the dissociation of adsorbed ScHI2 into adsorbed ScI2 and H on the Al/Sc-terminated Al3Sc(111) surface was studied in r2SCAN+rVV10//rev-vdW-DF2 (remark: this method puts whole depositions too far uphill), where its reaction energy for separately adsorbed reactants and products equals -0.11 eV.
Within optB88-vdW//rev-vdW-DF2, the reaction (Cp)* → cyclo[CCHCHCHCH]* + H* on Si-terminated CoSi2(111) precovered with 2.0 Co(Cp) per nm² (1.49 nm² of surface per periodic cell) (remark: not checked against measurements) is found to have a reaction energy for separately adsorbed reactants and products of -0.10 eV.
Within HSE06-D3(BJ)//r2SCAN+rVV10, the reaction H* + H* → H2(g) (recombinative desorption) at the two atoms of one dimer (Si-H and Si-H) on otherwise clean Si0.75Ge0.25(001)(2×1) of an unrelaxed epilayer lattice-locked to silicon, −1.0% biaxial strain (cell cross-section 2.36 nm² parallel to the surface) (remark: not checked against measurements; one random arrangement of the alloy) is found to have a reaction energy including product desorption of 1.97 eV, a surface reaction energy excluding product desorption of 1.87 eV and a desorption energy of the gaseous product of 0.09 eV.
loss of one I atom from adsorbed SiF2I to the surface, forming SiF2* and I*, on Si-terminated MoSi2(112) in the tetragonal phase was studied in optB88-vdW//rev-vdW-DF2 (remark: not checked against measurements), where its reaction energy for separately adsorbed reactants and products equals -0.24 eV.